Formula  Space group  System  Method  Remark  Result
hexagonal La2O3  No. 164  Sr substitutional on La complexed with a N substitutional on O (SrLa–NO), charge +3, spin 1/2, on the O site with 4 La at a mean 2.39 Å, about C1 symmetry, nucleus: Sr with 7 O at 2.42 to 2.86 Å and 1 N at 2.66 Å, part of the defect, 2.66 Å from the atom with the most spin  PBEsol on HSE06 geometries  the isotropic part lacks core polarization  strontium-87 Fermi-contact hyperfine coupling -5.27 MHz; dipolar hyperfine coupling constant T of ⁸⁷Sr (A∥ = a_iso + 2T) -0.55 MHz
saddle point for cleavage of the Zr-O bond of the Zr(OH)3-OZr(OH)3 model cluster of ZrO2 by H2O, in aqueous solution  -  2 further explicit waters, in pure water, hydrolysis; at this point: Zr-O breaks  ωB97M-V/SMD//B3LYP-D4  -  bond order (Wiberg) of the Zr–O linkage to the departing fragment 0.03; intrinsic atomic orbital (IAO) charge on the Zr center 1.77 e; net atomic charge of the leaving O from IAO population analysis -0.87 e
alpha-cristobalite SiO2 (101) surface carrying 4.9 × 10¹⁴ single silanols/cm²  -  band of the symmetric Si-C stretch of CH3 bonded to Si (mixed with the Si-O stretch of O bonded to C and Si; motion of the slab's own bonds; one mode per cell) at the reacting site after the step O-H* + SiMe3(OMe) → O-SiMe2(OMe)* + CH4, computational cell 1.6 nm² in area  r²SCAN+rVV10  the product may have lower forms  ⟨d⟩ of the stretching bonds 1.845 Å; axial component of the bond's Cartesian interatomic force constant 16.2 eV/Å²
orthorhombic Ni2Si  No. 62  one added atom of chromium, occupying a Ni site after displacing its Ni atom  r²SCAN  -  Bader charge on Cr 0.85 e; local magnetic moment on Cr 2.90 μB; relaxation volume ΔV_rel 22.2 Å3; shortest Cr-Si interatomic distance 2.46 Å; shortest Cr-Ni interatomic distance 2.59 Å
reaction SiH2I2* → SiH2I* + I* on Si-terminated MnP-type RhSi(011) (axes b < a < c) precovered with 10.1 F per nm²  -  slab area 1.58 × 10⁻¹⁴ cm² per cell  rev-vdW-DF2  the layer has a lower arrangement that the search missed; the barrier may be too high, as the path starts above the reactants' lowest state; the surface itself rearranges; counts from the reactant's rearranged layer; the top may be too high, as its layer is in a higher form than the reactant's; may include a further rebuilding of the surface  dTS(Si-I), breaking bond 2.69 Å; imaginary frequency of the transition state (magnitude, rigid slab) 87 cm^-1; net QTAIM charge on the adsorbate in the transition state 0.57 e; change in forward activation energy on including zero-point energy 0.00 eV
initially bare cubic TaN(100), then modified (N replaced by 3 F: 2.6 per nm²)  -  recoil ejection of F from the surface, outermost F atom with 1 F-Ta bond to the surface, 6.487 eV recoil along the outward surface normal, 0.77 nm² cell, 0 K, single trajectory  r²SCAN molecular dynamics  the fragment may still share charge with the slab where its flight was stopped  height of the F atom above its initial position at 6.93 fs 0.53 Å; height of the F atom above its initial position at 15.22 fs 1.06 Å; height of the F atom above its initial position at 23.66 fs 1.51 Å; height of the F atom above its initial position at 35.86 fs 2.04 Å; height of the F atom above its initial position at 49.9 fs 2.57 Å
gas-phase ligand exchange Ti(N(CH3)2)3Cp + AlH3 → TiH(N(CH3)2)3 + AlH2Cp  -  -  PBE0-D3(BJ)//ωB97X-D3(BJ)  not checked against measurements  enthalpy change from reactants to products at 298 K 55.2 kJ/mol
amorphous In-Ga-Zn-O (In:Ga:Zn = 5:1:6)  -  In atom (bonded to 5 O; 2.96 Å from the defect) at an O vacancy holding two H (charge 0; as two H on metals; the missing O was bonded to 1 In and 2 Zn; nearest metals Zn at 1.9 Å, In at 2.1 Å, Zn at 2.1 Å, Zn at 2.8 Å and Zn at 3.0 Å)  r²SCAN  not checked against measurements; a learned potential made the glass; includes a lasting rearrangement of the glass; with the core hole its sign may differ  ΔEB(In 1s, initial state) with respect to the pristine-film In average 0.01 eV; change in the atom's initial-state In 1s binding energy on introducing the defect 0.14 eV